DFT results

CdAlSbSe (R3m) | AMSET without the carriers' screening of phonons (r2SCAN's bands fitted to HSE06's, with spin-orbit coupling) | electron mobility at 600 K (AMSET): 199 cm²/Vs | AMSET power factor at 600 K and optimal electron doping: 6.5 μW/(cm K²) | AMSET-predicted Seebeck coefficient α at 600 K for 10¹⁹ cm⁻³ electron doping: -167 μV K⁻¹ | peak n-type ZT at 600 K with an assumed lattice thermal conductivity: 0.31 | AMSET-calculated n-type mobility at 600 K along the axis with the second-highest mobility: 178 cm²/Vs | polar optical phonon scattering rate of electrons in the pure crystal at 600 K: 52.7 per ps
Cu2MgSiSe2S2 (Pmn21, No. 31), temperature: 600, bands: hse06, carriers: electrons, doping: 19 | AMSET without the carriers' screening of phonons (r2SCAN's bands fitted to HSE06's, with spin-orbit coupling) | electron mobility at 600 K (AMSET): 108 cm²/Vs | AMSET-calculated n-type mobility at 600 K along the axis with the second-highest mobility: 112 cm²/Vs | relative contribution of polar optical phonons to electron scattering in the pure crystal at 600 K: 92 % | polar optical phonon scattering rate of electrons in the pure crystal at 600 K: 56.0 per ps | AMSET-calculated mobility at 600 K for an electron concentration of 10¹⁹ cm⁻³: 70 cm²/Vs | AMSET n-type conductivity at 600 K for n = 10¹⁹ cm⁻³: 112 S/cm
Cu2CdSiSeS3 (Pmn21, No. 31), temperature: 600, bands: hse06, carriers: electrons, doping: 19 | AMSET without the carriers' screening of phonons (r2SCAN's bands fitted to HSE06's, with spin-orbit coupling) | electron mobility at 600 K (AMSET): 92 cm²/Vs | AMSET-calculated n-type mobility at 600 K along the axis with the second-highest mobility: 94 cm²/Vs | relative contribution of polar optical phonons to electron scattering in the pure crystal at 600 K: 93 % | polar optical phonon scattering rate of electrons in the pure crystal at 600 K: 73.5 per ps | AMSET-calculated mobility at 600 K for an electron concentration of 10¹⁹ cm⁻³: 70 cm²/Vs | AMSET n-type conductivity at 600 K for n = 10¹⁹ cm⁻³: 112 S/cm
AgGaSeS (Cc) | AMSET without the carriers' screening of phonons (r2SCAN's bands fitted to HSE06's, with spin-orbit coupling) | electron mobility at 600 K (AMSET): 126 cm²/Vs | AMSET power factor at 600 K and optimal electron doping: 4.7 μW/(cm K²) | AMSET-predicted Seebeck coefficient α at 600 K for 10¹⁹ cm⁻³ electron doping: -172 μV K⁻¹ | peak n-type ZT at 600 K with an assumed lattice thermal conductivity: 0.23 | AMSET-calculated n-type mobility at 600 K along the axis with the second-highest mobility: 123 cm²/Vs | polar optical phonon scattering rate of electrons in the pure crystal at 600 K: 71.4 per ps
Hg2ZnTe2S (Cmc21, No. 36) | AMSET without the carriers' screening of phonons (r2SCAN's bands fitted to HSE06's, with spin-orbit coupling) | electron mobility at 600 K (AMSET): 349 cm²/Vs | AMSET power factor at 600 K and optimal electron doping: 4.3 μW/(cm K²) | AMSET-predicted Seebeck coefficient α at 600 K for 10¹⁹ cm⁻³ electron doping: -102 μV K⁻¹ | peak n-type ZT at 600 K with an assumed lattice thermal conductivity: 0.21 | AMSET-calculated n-type mobility at 600 K along the axis with the second-highest mobility: 328 cm²/Vs | polar optical phonon scattering rate of electrons in the pure crystal at 600 K: 57.4 per ps
CuBSeS (Cc, No. 9) | AMSET without the carriers' screening of phonons (r2SCAN's bands fitted to HSE06's, with spin-orbit coupling) | electron mobility at 600 K (AMSET): 155 cm²/Vs | AMSET power factor at 600 K and optimal electron doping: 20.5 μW/(cm K²) | AMSET-predicted Seebeck coefficient α at 600 K for 10¹⁹ cm⁻³ electron doping: -289 μV K⁻¹ | peak n-type ZT at 600 K with an assumed lattice thermal conductivity: 0.61 | AMSET-calculated n-type mobility at 600 K along the axis with the second-highest mobility: 175 cm²/Vs | polar optical phonon scattering rate of electrons in the pure crystal at 600 K: 24.4 per ps
ordered AgGaSe1.5S0.5 (C2, No. 5) | AMSET without the carriers' screening of phonons (r2SCAN's bands fitted to HSE06's, with spin-orbit coupling) | electron mobility at 600 K (AMSET): 148 cm²/Vs | AMSET-predicted Seebeck coefficient α at 600 K for 10¹⁹ cm⁻³ electron doping: -162 μV K⁻¹ | AMSET-calculated n-type mobility at 600 K along the axis with the second-highest mobility: 145 cm²/Vs | polar optical phonon scattering rate of electrons in the pure crystal at 600 K: 69.2 per ps | relative contribution of polar optical phonons to electron scattering in the pure crystal at 600 K: 93 % | AMSET n-type conductivity at 600 K for n = 10¹⁹ cm⁻³: 180 S/cm
BaIn2As2 (P2/m, No. 10) | AMSET without the carriers' screening of phonons (r2SCAN's bands fitted to HSE06's, with spin-orbit coupling) | electron mobility at 600 K (AMSET): 222 cm²/Vs | AMSET power factor at 600 K and optimal electron doping: 5.8 μW/(cm K²) | AMSET-predicted Seebeck coefficient α at 600 K for 10¹⁹ cm⁻³ electron doping: -151 μV K⁻¹ | peak n-type ZT at 600 K with an assumed lattice thermal conductivity: 0.28 | AMSET-calculated n-type mobility at 600 K along the axis with the second-highest mobility: 279 cm²/Vs | polar optical phonon scattering rate of electrons in the pure crystal at 600 K: 53.4 per ps
Sr2Bi2Te5 (P-3m1), temperature: 600, carriers: electrons, doping: 19 | AMSET, without screening, in r2SCAN | electron mobility at 600 K (AMSET): 26 cm²/Vs | AMSET-predicted Seebeck coefficient α at 600 K for 10¹⁹ cm⁻³ electron doping: -228 μV K⁻¹ | AMSET power factor at 600 K and optimal electron doping: 2.0 μW/(cm K²)
barium digermanide (BaGe2) (Pnma, No. 62) | AMSET without the carriers' screening of phonons (r2SCAN's bands fitted to HSE06's, with spin-orbit coupling) | electron mobility at 600 K (AMSET): 16 cm²/Vs | AMSET power factor at 600 K and optimal electron doping: 17.4 μW/(cm K²) | AMSET-predicted Seebeck coefficient α at 600 K for 10¹⁹ cm⁻³ electron doping: -422 μV K⁻¹ | peak n-type ZT at 600 K with an assumed lattice thermal conductivity: 0.56 | AMSET-calculated n-type mobility at 600 K along the axis with the second-highest mobility: 18 cm²/Vs | polar optical phonon scattering rate of electrons in the pure crystal at 600 K: 131.7 per ps
Tl2Cu2SnS4 (Ibam, No. 72) | AMSET without the carriers' screening of phonons (r2SCAN's bands fitted to HSE06's, with spin-orbit coupling) | electron mobility at 600 K (AMSET): 12 cm²/Vs | AMSET power factor at 600 K and optimal electron doping: 2.4 μW/(cm K²) | AMSET-predicted Seebeck coefficient α at 600 K for 10¹⁹ cm⁻³ electron doping: -284 μV K⁻¹ | peak n-type ZT at 600 K with an assumed lattice thermal conductivity: 0.13 | AMSET-calculated n-type mobility at 600 K along the axis with the second-highest mobility: 11 cm²/Vs | polar optical phonon scattering rate of electrons in the pure crystal at 600 K: 355.7 per ps
Ba2SnTe3 (C2/m, No. 12), temperature: 600, bands: hse06, carriers: electrons, doping: 19 | AMSET without the carriers' screening of phonons (r2SCAN's bands fitted to HSE06's, with spin-orbit coupling) | electron mobility at 600 K (AMSET): 13 cm²/Vs | AMSET-calculated n-type mobility at 600 K along the axis with the second-highest mobility: 13 cm²/Vs | relative contribution of polar optical phonons to electron scattering in the pure crystal at 600 K: 97 % | polar optical phonon scattering rate of electrons in the pure crystal at 600 K: 300.8 per ps | AMSET-calculated mobility at 600 K for an electron concentration of 10¹⁹ cm⁻³: 13 cm²/Vs | AMSET n-type conductivity at 600 K for n = 10¹⁹ cm⁻³: 20 S/cm
Al2SiTe (I-42d, No. 122), temperature: 600, carriers: electrons, doping: 19 | AMSET, without screening, in r2SCAN with spin-orbit coupling | electron mobility at 600 K (AMSET): 72 cm²/Vs | AMSET-predicted Seebeck coefficient α at 600 K for 10¹⁹ cm⁻³ electron doping: -386 μV K⁻¹ | AMSET power factor at 600 K and optimal electron doping: 28.6 μW/(cm K²)
zincblende magnesium telluride, temperature: 600, bands: hse06, carriers: electrons, doping: 19 | AMSET without the carriers' screening of phonons (r2SCAN's bands fitted to HSE06's, with spin-orbit coupling) | electron mobility at 600 K (AMSET): 82 cm²/Vs | AMSET-calculated n-type mobility at 600 K along the axis with the second-highest mobility: 82 cm²/Vs | relative contribution of polar optical phonons to electron scattering in the pure crystal at 600 K: 96 % | polar optical phonon scattering rate of electrons in the pure crystal at 600 K: 101.4 per ps | AMSET-calculated mobility at 600 K for an electron concentration of 10¹⁹ cm⁻³: 59 cm²/Vs | AMSET n-type conductivity at 600 K for n = 10¹⁹ cm⁻³: 95 S/cm
Mg2HgTe3 (Cc, No. 9) | AMSET without the carriers' screening of phonons (r2SCAN's bands fitted to HSE06's, with spin-orbit coupling) | electron mobility at 600 K (AMSET): 76 cm²/Vs | AMSET power factor at 600 K and optimal electron doping: 2.9 μW/(cm K²) | AMSET-predicted Seebeck coefficient α at 600 K for 10¹⁹ cm⁻³ electron doping: -171 μV K⁻¹ | peak n-type ZT at 600 K with an assumed lattice thermal conductivity: 0.15 | AMSET-calculated n-type mobility at 600 K along the axis with the second-highest mobility: 70 cm²/Vs | polar optical phonon scattering rate of electrons in the pure crystal at 600 K: 120.7 per ps
SbS2 (C2/m, No. 12) | AMSET without the carriers' screening of phonons (r2SCAN's bands fitted to HSE06's, with spin-orbit coupling) | electron mobility at 600 K (AMSET): 12 cm²/Vs | AMSET power factor at 600 K and optimal electron doping: 7.2 μW/(cm K²) | AMSET-predicted Seebeck coefficient α at 600 K for 10¹⁹ cm⁻³ electron doping: -392 μV K⁻¹ | peak n-type ZT at 600 K with an assumed lattice thermal conductivity: 0.36 | AMSET-calculated n-type mobility at 600 K along the axis with the second-highest mobility: 8 cm²/Vs | polar optical phonon scattering rate of electrons in the pure crystal at 600 K: 250.6 per ps
Li5InS4 (Pmmn) | AMSET without the carriers' screening of phonons (r2SCAN's bands fitted to HSE06's, with spin-orbit coupling) | electron mobility at 600 K (AMSET): 15 cm²/Vs | AMSET power factor at 600 K and optimal electron doping: 1.7 μW/(cm K²) | AMSET-predicted Seebeck coefficient α at 600 K for 10¹⁹ cm⁻³ electron doping: -256 μV K⁻¹ | peak n-type ZT at 600 K with an assumed lattice thermal conductivity: 0.09 | AMSET-calculated n-type mobility at 600 K along the axis with the second-highest mobility: 16 cm²/Vs | polar optical phonon scattering rate of electrons in the pure crystal at 600 K: 271.4 per ps
Mg2CdTe3 (Imm2), temperature: 600, bands: hse06, carriers: electrons, doping: 19 | AMSET without the carriers' screening of phonons (r2SCAN's bands fitted to HSE06's, with spin-orbit coupling) | electron mobility at 600 K (AMSET): 94 cm²/Vs | AMSET-calculated n-type mobility at 600 K along the axis with the second-highest mobility: 91 cm²/Vs | relative contribution of polar optical phonons to electron scattering in the pure crystal at 600 K: 96 % | polar optical phonon scattering rate of electrons in the pure crystal at 600 K: 98.0 per ps | AMSET-calculated mobility at 600 K for an electron concentration of 10¹⁹ cm⁻³: 72 cm²/Vs | AMSET n-type conductivity at 600 K for n = 10¹⁹ cm⁻³: 116 S/cm
AgInTeSe (I212121, No. 24), temperature: 600, bands: hse06, carriers: electrons, doping: 19 | AMSET without the carriers' screening of phonons (r2SCAN's bands fitted to HSE06's, with spin-orbit coupling) | electron mobility at 600 K (AMSET): 369 cm²/Vs | AMSET-calculated n-type mobility at 600 K along the axis with the second-highest mobility: 376 cm²/Vs | relative contribution of polar optical phonons to electron scattering in the pure crystal at 600 K: 94 % | polar optical phonon scattering rate of electrons in the pure crystal at 600 K: 39.7 per ps | AMSET-calculated mobility at 600 K for an electron concentration of 10¹⁹ cm⁻³: 231 cm²/Vs | AMSET n-type conductivity at 600 K for n = 10¹⁹ cm⁻³: 370 S/cm
ordered Mg0.5Hg0.5Se (Pmn21, No. 31) | AMSET without the carriers' screening of phonons (r2SCAN's bands fitted to HSE06's, with spin-orbit coupling) | electron mobility at 600 K (AMSET): 75 cm²/Vs | AMSET power factor at 600 K and optimal electron doping: 2.6 μW/(cm K²) | AMSET-predicted Seebeck coefficient α at 600 K for 10¹⁹ cm⁻³ electron doping: -158 μV K⁻¹ | peak n-type ZT at 600 K with an assumed lattice thermal conductivity: 0.14 | AMSET-calculated n-type mobility at 600 K along the axis with the second-highest mobility: 72 cm²/Vs | polar optical phonon scattering rate of electrons in the pure crystal at 600 K: 143.2 per ps
sodium sulfite (Na2SO3) (P-3, No. 147) | AMSET without the carriers' screening of phonons (r2SCAN's bands fitted to HSE06's, with spin-orbit coupling) | electron mobility at 600 K (AMSET): 1 cm²/Vs | AMSET power factor at 600 K and optimal electron doping: 1.7 μW/(cm K²) | AMSET-predicted Seebeck coefficient α at 600 K for 10¹⁹ cm⁻³ electron doping: -461 μV K⁻¹ | peak n-type ZT at 600 K with an assumed lattice thermal conductivity: 0.09 | AMSET-calculated n-type mobility at 600 K along the axis with the second-highest mobility: 1 cm²/Vs | polar optical phonon scattering rate of electrons in the pure crystal at 600 K: 941.1 per ps
Mg2Sn2As3P (C2) | AMSET without the carriers' screening of phonons (r2SCAN's bands fitted to HSE06's, with spin-orbit coupling) | electron mobility at 600 K (AMSET): 508 cm²/Vs | AMSET-predicted Seebeck coefficient α at 600 K for 10¹⁹ cm⁻³ electron doping: -140 μV K⁻¹ | AMSET-calculated n-type mobility at 600 K along the axis with the second-highest mobility: 497 cm²/Vs | polar optical phonon scattering rate of electrons in the pure crystal at 600 K: 24.0 per ps | relative contribution of polar optical phonons to electron scattering in the pure crystal at 600 K: 94 % | AMSET peak σS² along the most favourable axis divided by σS² along the least favourable axis at equal n-type doping and 600 K: 1.2
kesterite-type Ag2ZnGeS4 | AMSET without the carriers' screening of phonons (r2SCAN's bands fitted to HSE06's, with spin-orbit coupling) | electron mobility at 600 K (AMSET): 93 cm²/Vs | AMSET power factor at 600 K and optimal electron doping: 4.4 μW/(cm K²) | AMSET-predicted Seebeck coefficient α at 600 K for 10¹⁹ cm⁻³ electron doping: -193 μV K⁻¹ | peak n-type ZT at 600 K with an assumed lattice thermal conductivity: 0.22 | AMSET-calculated n-type mobility at 600 K along the axis with the second-highest mobility: 90 cm²/Vs | polar optical phonon scattering rate of electrons in the pure crystal at 600 K: 76.2 per ps
ordered ZnTe0.5S0.5 (Cm, No. 8) | AMSET without the carriers' screening of phonons (r2SCAN's bands fitted to HSE06's, with spin-orbit coupling) | electron mobility at 600 K (AMSET): 121 cm²/Vs | AMSET power factor at 600 K and optimal electron doping: 4.6 μW/(cm K²) | AMSET-predicted Seebeck coefficient α at 600 K for 10¹⁹ cm⁻³ electron doping: -176 μV K⁻¹ | peak n-type ZT at 600 K with an assumed lattice thermal conductivity: 0.23 | AMSET-calculated n-type mobility at 600 K along the axis with the second-highest mobility: 121 cm²/Vs | polar optical phonon scattering rate of electrons in the pure crystal at 600 K: 73.6 per ps
sodium antimonide (Na3Sb) (P63/mmc, No. 194) | AMSET without the carriers' screening of phonons (r2SCAN's bands fitted to HSE06's, with spin-orbit coupling) | electron mobility at 600 K (AMSET): 114 cm²/Vs | AMSET power factor at 600 K and optimal electron doping: 3.2 μW/(cm K²) | AMSET-predicted Seebeck coefficient α at 600 K for 10¹⁹ cm⁻³ electron doping: -147 μV K⁻¹ | peak n-type ZT at 600 K with an assumed lattice thermal conductivity: 0.16 | AMSET-calculated n-type mobility at 600 K along the axis with the second-highest mobility: 108 cm²/Vs | polar optical phonon scattering rate of electrons in the pure crystal at 600 K: 108.1 per ps
CuGaSiSe4 (I-4, No. 82) | AMSET without the carriers' screening of phonons (r2SCAN's bands fitted to HSE06's, with spin-orbit coupling) | electron mobility at 600 K (AMSET): 105 cm²/Vs | AMSET power factor at 600 K and optimal electron doping: 8.2 μW/(cm K²) | AMSET-predicted Seebeck coefficient α at 600 K for 10¹⁹ cm⁻³ electron doping: -229 μV K⁻¹ | peak n-type ZT at 600 K with an assumed lattice thermal conductivity: 0.33 | AMSET-calculated n-type mobility at 600 K along the axis with the second-highest mobility: 127 cm²/Vs | polar optical phonon scattering rate of electrons in the pure crystal at 600 K: 57.7 per ps
chalcopyrite magnesium germanium phosphide | AMSET without the carriers' screening of phonons (r2SCAN's bands fitted to HSE06's, with spin-orbit coupling) | electron mobility at 600 K (AMSET): 94 cm²/Vs | AMSET power factor at 600 K and optimal electron doping: 29.5 μW/(cm K²) | AMSET-predicted Seebeck coefficient α at 600 K for 10¹⁹ cm⁻³ electron doping: -357 μV K⁻¹ | peak n-type ZT at 600 K with an assumed lattice thermal conductivity: 0.93 | AMSET-calculated n-type mobility at 600 K along the axis with the second-highest mobility: 89 cm²/Vs | polar optical phonon scattering rate of electrons in the pure crystal at 600 K: 42.0 per ps
Ag2GaBS4 (I-4, No. 82), temperature: 600, bands: hse06, carriers: electrons, doping: 19 | AMSET without the carriers' screening of phonons (r2SCAN's bands fitted to HSE06's, with spin-orbit coupling) | electron mobility at 600 K (AMSET): 86 cm²/Vs | AMSET-calculated n-type mobility at 600 K along the axis with the second-highest mobility: 82 cm²/Vs | relative contribution of polar optical phonons to electron scattering in the pure crystal at 600 K: 89 % | polar optical phonon scattering rate of electrons in the pure crystal at 600 K: 73.5 per ps | AMSET-calculated mobility at 600 K for an electron concentration of 10¹⁹ cm⁻³: 63 cm²/Vs | AMSET n-type conductivity at 600 K for n = 10¹⁹ cm⁻³: 101 S/cm
ZnIn2TeS3 (P2/m) | AMSET without the carriers' screening of phonons (r2SCAN's bands fitted to HSE06's, with spin-orbit coupling) | electron mobility at 600 K (AMSET): 53 cm²/Vs | AMSET power factor at 600 K and optimal electron doping: 7.5 μW/(cm K²) | AMSET-predicted Seebeck coefficient α at 600 K for 10¹⁹ cm⁻³ electron doping: -208 μV K⁻¹ | peak n-type ZT at 600 K with an assumed lattice thermal conductivity: 0.22 | AMSET-calculated n-type mobility at 600 K along the axis with the second-highest mobility: 49 cm²/Vs | polar optical phonon scattering rate of electrons in the pure crystal at 600 K: 111.8 per ps
AgAlGeTe4 (I-4, No. 82) | AMSET without the carriers' screening of phonons (r2SCAN's bands fitted to HSE06's, with spin-orbit coupling) | electron mobility at 600 K (AMSET): 75 cm²/Vs | AMSET power factor at 600 K and optimal electron doping: 9.8 μW/(cm K²) | AMSET-predicted Seebeck coefficient α at 600 K for 10¹⁹ cm⁻³ electron doping: -282 μV K⁻¹ | peak n-type ZT at 600 K with an assumed lattice thermal conductivity: 0.45 | AMSET-calculated n-type mobility at 600 K along the axis with the second-highest mobility: 61 cm²/Vs | polar optical phonon scattering rate of electrons in the pure crystal at 600 K: 49.2 per ps
ReTe2 (P-1) | AMSET without the carriers' screening of phonons (r2SCAN's bands fitted to HSE06's, with spin-orbit coupling) | electron mobility at 600 K (AMSET): 22 cm²/Vs | AMSET power factor at 600 K and optimal electron doping: 19.6 μW/(cm K²) | AMSET-predicted Seebeck coefficient α at 600 K for 10¹⁹ cm⁻³ electron doping: -485 μV K⁻¹ | peak n-type ZT at 600 K with an assumed lattice thermal conductivity: 0.88 | AMSET-calculated n-type mobility at 600 K along the axis with the second-highest mobility: 19 cm²/Vs | polar optical phonon scattering rate of electrons in the pure crystal at 600 K: 42.5 per ps
InAl7As8 (F-43m) | AMSET without the carriers' screening of phonons (r2SCAN's bands fitted to HSE06's, with spin-orbit coupling) | electron mobility at 600 K (AMSET): 101 cm²/Vs | AMSET power factor at 600 K and optimal electron doping: 29.2 μW/(cm K²) | AMSET-predicted Seebeck coefficient α at 600 K for 10¹⁹ cm⁻³ electron doping: -362 μV K⁻¹ | peak n-type ZT at 600 K with an assumed lattice thermal conductivity: 0.97 | AMSET-calculated n-type mobility at 600 K along the axis with the second-highest mobility: 101 cm²/Vs | polar optical phonon scattering rate of electrons in the pure crystal at 600 K: 46.1 per ps